First-principles data

Within r2SCAN+rVV10, the reaction O-H* + SiMe3(NEt2) → O-SiMe3* + HNEt2 (first ligand exchange) on hydroxyl-terminated α-Al₂O₃(0001), 15.3 bridging OH per nm² (1.37 nm² cell) is found to have a product-state bond length of the newly formed Si–O bond of 1.67 angstrom.
Within PBEsol on HSE06 geometries, Mo on Si's site in diamond cubic Si (Fd-3m) (charge -1, spin 1/2, about D2d symmetry, nucleus: Si with 4 Si at 2.35 to 2.36 Å, 3.87 Å from the atom with the most spin, mean of 4 alike) (remark: the isotropic part lacks core polarization) is found to have an isotropic part of the ²⁹Si hyperfine tensor of -41.9 MHz and an anisotropic HF interaction constant b for ²⁹Si (defined by A∥ = a + 2b) of -2.28 MHz.
The reaction O-H* + Hf(NMe2)4 → O-Hf(NMe2)3* + HNMe2 (Hf(NMe2)4 = tetrakis(dimethylamido)hafnium) at a full inhibitor layer of butanethiol (bound by BuSH + OH* → C4H9S* + H2O; 5.2 per nm²) on amorphous InGaZnO4 with 6.9 OH per nm² (1.16 nm² cell, gas at 10 Pa) was studied in transition-state theory on HSE06-D3(BJ)//r2SCAN+rVV10 (remark: not checked against measurements; from a constrained structure, not a true saddle; one patch of a glass that a learned potential made; the slab has a lower form; with estimated vibrations), where its log k (base 10, k in s⁻¹) for the surface reaction from the adsorbed state at 250 °C equals -41.5.
the aqueous conversion of [VO(C3H2O4)(OH)(H2O)2] (octahedral, singlet, ligand bound by 2 carboxyl O) to [VO2(C3H3O4)(H2O)2] (trigonal bipyramidal, singlet, ligand bound by 1 carboxyl O, protonated at carboxyl O) (balanced by liquid water; ligand, in any protonation state: malonate) was studied in ωB97M-V/SMD//B3LYP-D4 with 12 explicit outer waters and a learned potential's vibrations (remark: not checked against measurements; unsure by about 10 kJ/mol), where its standard free energy change ΔG° at 25 °C equals 23.0 kJ mol⁻¹.
A Ru atom (in C7H5O2Ru; bonded to 7 C, and to 2 Ru of the surface) of reacted RuCpEt(CO)2 (split into C7H5O2Ru (on Ru) and C2H5 (on Ru)) on Ru(0001)-(2×2) with 0.25 ML of O in hcp sites (coverage 0.99 per nm²) was studied in RPBE ΔSCF on r2SCAN+rVV10 geometries (remark: its lab check passed, but had no case like this; other products may be lower; less sure for a transition metal in a compound), where its Ru 3d5/2 core-electron binding energy (CEBE) from E_F on a scale anchored to one measured line equals 280.35 eV and its Ru 3d5/2 BE shift from the substrate signal equals 0.36 eV.
Within r2SCAN-D4//ωB97X-D3(BJ), gaseous GeMe3I (name: iodotrimethylgermane) (remark: not checked against measurements) is found to have a vertical IP of 8.79 eV, an AIE of 8.62 eV and an adiabatic EA with the anion optimized to a complex of weakly interacting fragments of 0.23 eV.
Within RPBE, Al₃Ru₂ (I4/mmm, no. 139) (Os2Al3-type structure, in tension along [001], other stresses relaxed) is found to have a tensile stress (true) at 1% extension of 2.00 GPa, a tensile stress (true) at 2.5% extension of 4.60 GPa, a tensile stress (true) at 5% extension of 7.94 GPa, a tensile stress (true) at 7.5% extension of 10.3 GPa, a tensile stress (true) at 10% extension of 12.1 GPa and a tensile stress (true) at 12.5% extension of 13.5 GPa.
polar orthorhombic (Pca21) Hf0.5Zr0.5O2 with Ce on 12.5% of the cation sites ((111) film at -2% biaxial strain, one quasi-random Hf14Zr14Ce4O64 cell) was studied in r2SCAN+rVV10, where its effective coordination of Ce atoms equals 6.8, its mean bond distance of Ce to its bonded neighbours equals 2.260 angstrom, its effective coordination of Hf atoms equals 6.7, its mean bond distance of Hf to its bonded neighbours equals 2.123 angstrom, its effective coordination of Zr atoms equals 6.7 and its mean bond distance of Zr to its bonded neighbours equals 2.136 angstrom.
Mo at the Sb position (Mo_Sb) in rhombohedral diantimony tritelluride (R3̄m, no. 166) was studied in r2SCAN+rVV10 with HSE06 band edges (remark: a further charge may be stable; this method missed its lab check), where its sole stable charge state equals 0.00 e.
a free-standing (111) film of 3 cation layers cut from monoclinic (P21/c) ZrO2 (with 4 H2O taken up on each face per 49 Å² cell) was studied in r2SCAN+rVV10 (remark: not checked against measurements), where its cation layer 1 effective coordination number (layers numbered from the surface, mean of top and bottom) equals 6.6 and its cation layer 2 effective coordination number (layers numbered from the surface, mean of top and bottom) equals 6.6.
Within rev-vdW-DF2, CH₃Cl* on the Ni-terminated δ-Ni₂Si(100) surface (axes b < a < c) is found to have a smallest bond length between Cl of the adsorbate and Ni of the surface of 2.27 angstrom, a maximum C-H bond length within the adsorbate of 1.10 angstrom and an intramolecular C–Cl bond length of the adsorbed species of 1.81 angstrom.
a TiO₂/HfO₂ superlattice (rutile phase, (100) stacking) (1 and 1 cation planes in turn, stress-free, space group Cmm2, the ideal rutile cell's axes) was studied in LDA (remark: not checked against measurements; undoped rutile TiO2 comes out much too soft), where its average polar displacement of Ti along a equals 0.000 angstrom, its mean Ti polar displacement ⟨u_b⟩ equals 0.000 angstrom and its site-averaged Ti polar displacement δ_c equals 0.195 angstrom.